DFT results

Hf2ZrS4TeSe (Cm) by vdW-DF-C09 => orientationally averaged effective hole mass (harmonic average) 0.418 m0, energy of mixing ΔE_mix (reference states: Hf₂ZrS₄Se₂ and Hf₂ZrS₄Te₂, both in space group C2/m) 3.805 meV/atom
monoclinic Sn₂GeZnO₄ (Pm, #6), free-standing 2D crystal, 2L by rVV10 => orientationally averaged effective hole mass (harmonic average) 1.103 m0